Relaxed structures from a DFT study of interstitial Na at the Te core of the Frank partial of interstitial type in CdTe (F-43m)

They can include metastable forms and reference structures, such as a clean host or a free molecule. Learned potentials proposed many of the starting structures, and made any amorphous part.

The defect in the dipole's cell (Cd312NaTe312, net moment 1 μB), relaxed in r2SCAN:
625
Lattice="24.1519 -24.6526 0.0031 23.9229 24.6526 -0.1369 0 0 18.5481" pbc="T T T"
Te 22.633 -0.451 -0.053
Cd 41.638 2.278 -0.067
Te 33.552 3.317 -0.064
Cd 35.855 5.063 -0.063
Te 19.879 7.147 -0.054
Te 28.053 7.087 -0.082
Cd 22.602 8.014 -0.069
Cd 30.728 8.104 -0.105
Te 22.678 10.866 -0.088
Te 30.767 10.98 -0.117
Cd 25.371 11.788 -0.103
Cd 17.412 12.187 -0.065
Cd 25.407 -22.218 0.008
Cd 27.922 -18.426 -0.005
Te 27.931 -15.61 -0.016
Cd 30.635 -14.792 0.009
Cd 22.638 -14.656 -0.017
Te 14.677 -12.503 0.004
Te 30.637 -11.97 -0.021
Te 22.637 -11.822 -0.024
Cd 33.407 -11.368 -0.038
Cd 25.309 -10.852 -0.024
Te 9.501 -9.485 0.002
Te 33.36 -8.512 -0.034
Cd 12.048 -8.174 -0.007
Te 25.342 -8.012 -0.03
Cd 36.135 -7.959 -0.015
Cd 19.932 -7.152 -0.029
Cd 28.05 -7.121 -0.029
Cd 6.743 -5.123 0.002
Te 36.082 -5.08 0.028
Te 19.954 -4.293 -0.036
Te 28.107 -4.269 -0.028
Cd 14.621 -3.557 -0.005
Cd 30.849 -3.439 -0.023
Cd 22.634 -3.308 -0.035
Te 6.645 -2.308 -0.006
Te 30.866 -0.551 0.008
Cd 33.59 0.349 -0.009
Cd 16.998 0.365 0.027
Cd 25.353 0.457 -0.032
Te 3.881 1.433 0.019
Te 25.324 3.31 -0.046
Te 17.04 3.358 0.021
Cd 28.046 4.228 -0.049
Cd 19.765 4.267 -0.027
Te 9.051 5.251 -0.035
Te 11.859 8.547 0
Cd 14.694 8.767 -0.007
Te 14.636 11.639 -0.036
Cd 11.809 5.798 0.37
Cd 37.718 1.996 1.049
Te 10.75 -1.762 1.846
Cd 40.486 -1.373 2.027
Te 43.105 -2.344 2.131
Te 8.02 1.597 2.063
Te 40.231 -5.81 2.192
Cd 42.981 -5.151 2.181
Te 16.036 -4.71 2.199
Cd 10.747 -4.575 2.176
Cd 7.994 -1.19 2.171
Te 40.307 1.409 2.226
Cd 5.332 2.421 2.223
Cd 45.524 2.396 2.171
Te 37.394 4.52 2.234
Cd 39.949 5.78 2.155
Te 23.979 7.084 2.249
Te 32.111 7.183 2.214
Cd 26.682 8.018 2.238
Cd 34.564 8.688 2.162
Te 26.733 10.869 2.217
Te 34.692 11.537 2.183
Cd 21.38 11.871 2.235
Cd 29.398 11.887 2.202
Te 21.414 14.708 2.21
Te 29.446 14.744 2.188
Cd 24.104 15.604 2.201
Cd 16.079 16.026 2.226
Cd 32.024 15.959 2.181
Te 24.113 18.437 2.183
Cd 26.764 19.42 2.191
Cd 24.139 23.236 2.18
Te 24.239 -23.247 2.346
Te 21.393 -19.441 2.307
Te 29.213 -19.423 2.295
Cd 24.017 -18.423 2.313
Te 16.006 -16.055 2.31
Te 31.937 -15.799 2.308
Te 23.967 -15.596 2.303
Cd 18.601 -14.885 2.298
Cd 26.629 -14.64 2.305
Te 34.687 -12.377 2.306
Te 18.645 -12.049 2.288
Te 26.637 -11.809 2.296
Cd 13.285 -11.731 2.331
Cd 29.345 -10.953 2.297
Cd 21.263 -10.921 2.29
Te 37.423 -9.057 2.299
Te 13.414 -8.887 2.349
Te 21.306 -8.073 2.286
Te 29.368 -8.114 2.291
Cd 15.957 -7.562 2.252
Cd 32.119 -7.373 2.28
Cd 23.98 -7.08 2.288
Te 8.193 -5.859 2.309
Te 32.146 -4.503 2.297
Te 24.026 -4.23 2.28
Cd 18.571 -3.378 2.298
Cd 26.737 -3.322 2.29
Te 34.906 -0.882 2.35
Te 18.571 -0.497 2.27
Te 26.761 -0.467 2.287
Cd 29.486 0.429 2.323
Cd 21.257 0.483 2.269
Te 21.192 3.343 2.284
Te 29.45 3.296 2.27
Te 12.895 4.113 2.269
Cd 23.924 4.231 2.275
Cd 32.146 4.278 2.25
Cd 15.662 4.594 2.272
Cd 7.746 6.031 2.341
Te 15.857 7.52 2.287
Cd 18.602 8.229 2.267
Te 18.652 11.087 2.252
Cd 13.338 12.73 2.284
Cd 34.927 -3.823 2.362
Te 2.86 -2.396 2.352
Cd 13.313 -0.444 2.423
Cd 10.55 9.445 2.365
Cd 37.072 0.028 4.021
Te 39.044 -2.052 4.356
Te 11.799 1.108 4.403
Cd 38.908 -4.839 4.513
Cd 44.379 -1.417 4.456
Te 44.265 1.391 4.469
Cd 9.235 2.266 4.518
Te 41.381 5.086 4.482
Te 35.964 7.917 4.479
Cd 30.732 8.107 4.533
Cd 38.49 9.281 4.494
Te 30.767 10.983 4.521
Cd 25.385 11.807 4.537
Cd 33.299 12.325 4.502
Te 25.436 14.653 4.518
Te 17.369 14.996 4.544
Cd 20.113 15.702 4.527
Cd 28.098 15.653 4.509
Te 20.123 18.521 4.497
Te 28.131 18.499 4.498
Cd 22.804 19.41 4.497
Te 22.855 22.238 4.477
Cd 25.596 -22.249 4.612
Te 25.315 -19.425 4.617
Cd 20.07 -18.514 4.623
Cd 27.95 -18.449 4.621
Te 19.999 -15.699 4.618
Te 27.936 -15.628 4.616
Cd 30.638 -14.804 4.614
Cd 22.632 -14.649 4.616
Te 14.698 -12.527 4.628
Te 30.634 -11.979 4.612
Te 22.629 -11.816 4.613
Cd 33.39 -11.323 4.614
Cd 17.253 -11.231 4.609
Cd 25.302 -10.848 4.611
Te 9.494 -9.478 4.64
Te 33.355 -8.48 4.61
Te 17.337 -8.383 4.591
Cd 11.986 -8.06 4.638
Te 25.34 -8.008 4.608
Cd 36.137 -7.954 4.623
Cd 19.931 -7.174 4.607
Cd 28.049 -7.117 4.609
Cd 6.81 -5.03 4.625
Te 19.98 -4.312 4.594
Te 28.105 -4.265 4.611
Cd 14.707 -4.079 4.588
Cd 30.848 -3.441 4.617
Cd 22.655 -3.303 4.6
Te 6.919 -2.183 4.632
Cd 4.179 -1.363 4.627
Te 14.908 -1.232 4.623
Te 30.865 -0.551 4.649
Te 22.663 -0.448 4.588
Cd 33.591 0.347 4.629
Cd 17.248 0.485 4.604
Cd 25.377 0.46 4.608
Te 4.112 1.453 4.596
Cd 41.614 2.286 4.562
Te 25.339 3.314 4.59
Te 33.55 3.315 4.574
Te 17.008 3.393 4.585
Cd 28.057 4.233 4.589
Cd 19.747 4.273 4.59
Te 9.105 5.072 4.601
Cd 35.854 5.057 4.574
Cd 11.967 5.41 4.599
Te 28.058 7.091 4.557
Te 19.892 7.152 4.58
Cd 22.613 8.021 4.569
Te 11.851 8.275 4.605
Cd 14.643 8.733 4.596
Te 22.693 10.875 4.551
Te 14.601 11.604 4.6
Cd 17.378 12.162 4.566
Te 12.053 -5.193 4.661
Te 36.083 -5.074 4.665
Na 10.311 -2.179 4.753
Cd 37.711 1.993 5.702
Cd 12.881 -0.509 6.507
Cd 40.482 -1.374 6.671
Te 40.228 -5.817 6.83
Cd 42.977 -5.154 6.819
Te 43.1 -2.348 6.772
Cd 45.537 2.394 6.76
Cd 39.95 5.782 6.797
Cd 34.565 8.683 6.801
Te 34.69 11.532 6.819
Cd 29.397 11.885 6.841
Te 21.411 14.702 6.844
Te 29.441 14.741 6.834
Cd 24.102 15.602 6.834
Cd 32.019 15.95 6.822
Te 24.117 18.436 6.812
Cd 26.77 19.418 6.806
Cd 24.152 23.233 6.771
Te 24.254 -23.249 6.887
Te 21.392 -19.443 6.935
Cd 24.016 -18.425 6.92
Te 31.943 -15.814 6.913
Te 23.964 -15.598 6.929
Cd 18.599 -14.884 6.935
Cd 26.625 -14.64 6.923
Te 34.688 -12.405 6.913
Te 18.641 -12.048 6.936
Te 26.633 -11.809 6.927
Cd 13.286 -11.745 6.93
Cd 29.341 -10.954 6.923
Cd 21.26 -10.921 6.934
Te 37.419 -9.066 6.936
Te 13.414 -8.901 6.925
Te 21.304 -8.072 6.929
Te 29.365 -8.115 6.928
Cd 32.116 -7.372 6.936
Cd 23.978 -7.078 6.926
Te 16.092 -4.772 6.936
Te 32.143 -4.503 6.94
Te 24.026 -4.228 6.925
Cd 18.609 -3.383 6.908
Cd 26.737 -3.32 6.931
Te 2.877 -2.396 6.912
Te 18.63 -0.498 6.912
Te 26.76 -0.465 6.938
Cd 21.309 0.49 6.92
Te 40.307 1.408 6.866
Te 21.2 3.347 6.897
Te 29.45 3.295 6.912
Te 12.887 4.012 6.884
Cd 23.932 4.236 6.905
Cd 32.146 4.276 6.89
Te 37.393 4.524 6.873
Cd 15.645 4.56 6.878
Te 5.079 5.218 6.933
Cd 7.767 6.015 6.88
Te 23.979 7.087 6.891
Te 32.111 7.181 6.852
Te 15.845 7.488 6.899
Cd 26.683 8.018 6.876
Cd 18.59 8.213 6.89
Cd 10.563 9.412 6.868
Te 26.731 10.869 6.858
Te 18.643 11.073 6.882
Cd 21.371 11.864 6.865
Cd 13.335 12.72 6.921
Cd 16.075 16.019 6.861
Te 16.003 -16.053 6.953
Cd 15.977 -7.623 6.953
Te 8.175 -5.869 6.959
Cd 34.926 -3.826 7.001
Te 34.901 -0.885 6.991
Cd 29.486 0.429 6.965
Te 8.048 1.563 7.011
Cd 5.349 2.407 6.957
Cd 8.042 -1.226 7.087
Cd 10.739 -4.636 7.154
Te 10.711 -1.87 7.716
Cd 37.067 0.03 8.656
Te 14.658 -0.899 8.835
Cd 11.865 5.649 8.876
Te 39.033 -2.057 8.993
Cd 38.904 -4.846 9.149
Cd 44.405 -1.418 9.081
Te 44.297 1.392 9.08
Te 41.389 5.081 9.115
Te 35.966 7.918 9.119
Cd 38.483 9.302 9.131
Cd 33.295 12.316 9.142
Te 20.131 18.525 9.132
Te 28.066 18.461 9.138
Cd 22.813 19.418 9.128
Te 22.886 22.247 9.092
Cd 25.442 -22.226 9.217
Te 25.288 -19.403 9.246
Cd 27.927 -18.434 9.229
Te 27.931 -15.617 9.239
Cd 30.635 -14.801 9.206
Cd 22.633 -14.655 9.247
Te 30.635 -11.978 9.236
Cd 33.404 -11.375 9.245
Cd 25.303 -10.85 9.245
Te 33.357 -8.519 9.245
Te 25.337 -8.009 9.246
Cd 28.045 -7.118 9.245
Te 19.97 -4.299 9.246
Cd 14.672 -3.779 9.167
Cd 22.649 -3.307 9.247
Cd 17.189 0.454 9.186
Te 3.925 1.428 9.19
Cd 41.644 2.281 9.186
Te 25.326 3.312 9.232
Te 33.551 3.315 9.214
Te 17.05 3.379 9.172
Cd 28.048 4.229 9.228
Cd 19.793 4.275 9.213
Cd 35.856 5.058 9.215
Te 19.876 7.15 9.217
Te 28.054 7.087 9.196
Cd 22.601 8.017 9.208
Cd 30.729 8.101 9.172
Te 11.864 8.427 9.206
Cd 14.684 8.737 9.198
Te 22.675 10.867 9.188
Te 30.765 10.977 9.16
Te 14.621 11.608 9.236
Cd 25.369 11.79 9.176
Cd 17.396 12.169 9.198
Te 25.41 14.633 9.158
Te 17.375 15 9.18
Cd 28.07 15.622 9.155
Cd 20.119 15.705 9.162
Cd 20.074 -18.508 9.253
Te 19.997 -15.694 9.257
Te 14.672 -12.506 9.265
Te 22.631 -11.82 9.251
Cd 17.248 -11.259 9.269
Te 9.495 -9.494 9.278
Te 17.358 -8.411 9.276
Cd 12.063 -8.239 9.301
Cd 36.132 -7.964 9.26
Cd 19.937 -7.162 9.251
Cd 6.754 -5.125 9.278
Te 36.078 -5.084 9.303
Te 28.104 -4.267 9.251
Cd 30.846 -3.438 9.258
Te 6.682 -2.302 9.287
Cd 4.024 -1.385 9.283
Te 30.864 -0.55 9.291
Te 22.649 -0.449 9.26
Cd 33.59 0.347 9.271
Cd 25.368 0.459 9.26
Te 9.075 5.221 9.259
Te 12.274 -5.401 9.355
Cd 9.179 2.462 9.458
Cd 37.73 1.99 10.334
Te 11.81 2.008 10.973
Cd 40.489 -1.374 11.295
Cd 13.46 -0.467 11.269
Te 43.108 -2.347 11.392
Cd 45.503 2.395 11.407
Te 12.976 4.511 11.378
Cd 39.953 5.781 11.425
Cd 34.565 8.683 11.441
Cd 24.103 23.237 11.434
Te 24.217 -23.246 11.543
Te 40.228 -5.821 11.465
Cd 42.977 -5.154 11.451
Te 16.016 -4.645 11.515
Te 40.328 1.41 11.49
Te 29.447 3.294 11.549
Cd 23.912 4.223 11.548
Cd 32.145 4.275 11.528
Cd 15.919 4.53 11.519
Te 37.399 4.518 11.509
Cd 7.698 6.124 11.548
Te 23.968 7.076 11.527
Te 32.111 7.179 11.491
Te 15.801 7.456 11.546
Cd 26.674 8.012 11.514
Cd 18.572 8.194 11.534
Te 26.73 10.863 11.493
Te 18.621 11.051 11.523
Te 34.691 11.531 11.461
Cd 21.354 11.847 11.507
Cd 29.396 11.887 11.478
Te 21.393 14.687 11.484
Te 29.454 14.743 11.467
Cd 24.083 15.591 11.476
Cd 16.071 16.014 11.497
Cd 32.035 15.966 11.465
Te 24.094 18.425 11.454
Cd 26.746 19.406 11.46
Te 21.383 -19.441 11.572
Te 29.184 -19.406 11.559
Cd 24.005 -18.42 11.566
Te 16.006 -16.053 11.581
Te 31.916 -15.737 11.555
Te 23.964 -15.594 11.566
Cd 18.602 -14.884 11.583
Cd 26.626 -14.638 11.556
Te 34.694 -12.444 11.562
Te 18.644 -12.047 11.594
Cd 13.297 -11.768 11.612
Te 26.636 -11.809 11.561
Cd 29.343 -10.955 11.552
Cd 21.263 -10.919 11.57
Te 37.416 -9.077 11.572
Te 13.448 -8.926 11.64
Te 21.304 -8.07 11.573
Te 29.369 -8.116 11.559
Cd 15.948 -7.509 11.555
Cd 32.121 -7.377 11.559
Cd 23.979 -7.081 11.568
Te 8.204 -5.852 11.586
Cd 10.78 -4.593 11.601
Te 32.147 -4.507 11.574
Te 24.022 -4.231 11.569
Cd 34.927 -3.825 11.637
Cd 18.579 -3.375 11.561
Cd 26.735 -3.325 11.571
Te 2.816 -2.409 11.603
Te 10.806 -1.743 11.625
Cd 7.994 -1.345 11.571
Te 34.91 -0.883 11.628
Te 18.501 -0.488 11.551
Te 26.755 -0.469 11.582
Cd 29.481 0.428 11.606
Cd 21.213 0.474 11.558
Te 7.67 1.436 11.562
Cd 5.04 2.438 11.551
Te 21.17 3.337 11.551
Cd 10.559 9.36 11.574
Cd 13.333 12.711 11.554
Cd 37.075 0.025 13.304
Te 39.054 -2.051 13.629
Cd 44.365 -1.412 13.724
Te 44.28 1.397 13.733
Te 22.839 22.24 13.743
Cd 38.911 -4.838 13.785
Cd 14.655 -3.796 13.849
Te 14.52 -0.95 13.806
Cd 41.628 2.288 13.829
Te 33.552 3.313 13.849
Te 41.379 5.088 13.755
Te 28.052 7.084 13.831
Te 35.969 7.913 13.755
Cd 22.591 8.006 13.844
Cd 30.727 8.104 13.807
Cd 38.498 9.273 13.774
Te 22.673 10.858 13.824
Te 30.768 10.981 13.795
Cd 25.367 11.788 13.81
Cd 17.361 12.139 13.841
Cd 33.297 12.331 13.778
Te 25.414 14.632 13.791
Te 17.355 14.974 13.817
Cd 28.075 15.623 13.784
Cd 20.097 15.691 13.8
Te 20.111 18.512 13.77
Te 28.085 18.462 13.771
Cd 22.791 19.409 13.769
Cd 25.393 -22.232 13.887
Te 25.279 -19.406 13.888
Cd 20.069 -18.517 13.895
Cd 27.916 -18.429 13.886
Te 20.007 -15.703 13.894
Te 27.917 -15.612 13.882
Cd 30.608 -14.771 13.873
Cd 22.639 -14.651 13.888
Te 14.71 -12.534 13.915
Te 30.635 -11.953 13.877
Te 22.636 -11.818 13.888
Cd 33.407 -11.355 13.869
Cd 17.242 -11.183 13.899
Cd 25.309 -10.853 13.884
Te 9.509 -9.476 13.917
Te 33.361 -8.504 13.876
Te 17.315 -8.329 13.899
Cd 12.028 -8.092 13.933
Te 25.345 -8.013 13.883
Cd 36.138 -7.958 13.895
Cd 19.922 -7.155 13.887
Cd 28.053 -7.124 13.882
Cd 6.778 -5.115 13.911
Te 36.086 -5.079 13.938
Te 19.952 -4.292 13.885
Te 28.106 -4.273 13.887
Cd 30.848 -3.444 13.892
Cd 22.634 -3.305 13.882
Te 6.768 -2.292 13.915
Cd 4.1 -1.393 13.905
Te 30.866 -0.554 13.925
Te 22.608 -0.448 13.882
Cd 33.59 0.346 13.903
Cd 17.084 0.392 13.891
Cd 25.335 0.453 13.889
Te 3.872 1.421 13.889
Cd 8.808 2.313 13.938
Te 25.32 3.307 13.867
Te 17 3.355 13.896
Cd 28.043 4.226 13.863
Cd 19.762 4.258 13.877
Te 8.893 5.128 13.884
Cd 35.86 5.053 13.851
Cd 11.689 5.352 13.89
Te 19.86 7.136 13.857
Te 11.82 8.229 13.873
Cd 14.617 8.698 13.873
Te 14.584 11.565 13.873
Te 12.145 -5.251 13.97
Te 11.602 1.883 14.082
Cd 11.499 -0.982 14.21
Cd 37.729 1.987 14.985
Cd 40.49 -1.372 15.946
Te 40.231 -5.816 16.102
Cd 42.98 -5.15 16.094
Te 43.11 -2.343 16.053
Te 40.33 1.411 16.139
Cd 45.491 2.393 16.062
Te 37.399 4.52 16.149
Cd 39.955 5.78 16.076
Te 32.111 7.181 16.125
Cd 26.673 8.011 16.148
Cd 34.564 8.687 16.072
Te 26.729 10.862 16.128
Te 34.693 11.536 16.093
Cd 21.363 11.855 16.141
Cd 29.395 11.884 16.113
Te 21.398 14.693 16.116
Te 29.449 14.739 16.102
Cd 24.088 15.595 16.107
Cd 16.076 16.02 16.135
Cd 32.028 15.963 16.096
Te 24.095 18.428 16.086
Cd 26.75 19.405 16.085
Cd 24.101 23.237 16.054
Te 24.204 -23.246 16.224
Te 21.381 -19.442 16.214
Te 29.186 -19.391 16.215
Cd 24.002 -18.418 16.208
Te 16.009 -16.054 16.234
Te 31.91 -15.716 16.2
Te 23.967 -15.592 16.209
Cd 18.604 -14.882 16.206
Cd 26.629 -14.638 16.211
Te 34.694 -12.419 16.183
Te 18.647 -12.046 16.2
Cd 13.296 -11.752 16.215
Te 26.639 -11.809 16.204
Cd 29.347 -10.957 16.206
Cd 21.266 -10.917 16.208
Te 37.42 -9.067 16.208
Te 13.451 -8.91 16.22
Te 21.305 -8.069 16.2
Te 29.371 -8.118 16.203
Cd 15.935 -7.451 16.224
Cd 32.123 -7.38 16.198
Cd 23.98 -7.081 16.199
Te 8.186 -5.86 16.241
Te 15.976 -4.592 16.228
Te 32.147 -4.51 16.21
Te 24.021 -4.231 16.197
Cd 18.554 -3.364 16.197
Cd 26.733 -3.325 16.203
Te 2.812 -2.411 16.2
Te 18.481 -0.484 16.224
Te 26.752 -0.47 16.202
Cd 29.479 0.427 16.234
Cd 21.188 0.469 16.195
Cd 5.035 2.456 16.228
Te 21.171 3.334 16.194
Te 29.446 3.294 16.183
Cd 23.91 4.221 16.184
Cd 32.144 4.276 16.162
Cd 7.701 6.147 16.217
Te 23.968 7.075 16.16
Te 15.815 7.49 16.199
Cd 18.585 8.21 16.181
Cd 10.549 9.388 16.156
Te 18.631 11.065 16.159
Cd 13.337 12.72 16.197
Cd 10.717 -4.506 16.307
Cd 34.927 -3.829 16.273
Cd 8.047 -1.409 16.263
Te 34.901 -0.888 16.261
Te 7.626 1.393 16.253
Cd 15.878 4.557 16.27
Te 12.949 4.649 16.446
Te 10.764 -1.72 16.722
Te 11.989 2.083 16.976
Cd 37.068 0.027 17.924
Cd 9.321 2.5 18.177
Te 39.038 -2.053 18.266
Cd 38.907 -4.842 18.422
Cd 44.405 -1.416 18.372
Te 14.419 -0.739 18.432
Te 44.293 1.394 18.397
Te 41.39 5.078 18.397
Te 35.967 7.923 18.39
Cd 38.485 9.305 18.41
Cd 33.296 12.325 18.412
Te 25.409 14.631 18.426
Cd 28.068 15.619 18.417
Cd 20.128 15.715 18.438
Te 20.135 18.533 18.408
Te 28.057 18.455 18.411
Cd 22.817 19.423 18.41
Te 22.886 22.251 18.399
Te 25.282 -19.396 18.53
Cd 20.075 -18.511 18.538
Te 20.003 -15.697 18.528
Cd 17.244 -11.236 18.516
Te 17.349 -8.387 18.493
Te 12.274 -5.343 18.519
Cd 4.002 -1.379 18.53
Te 17.384 15.017 18.455
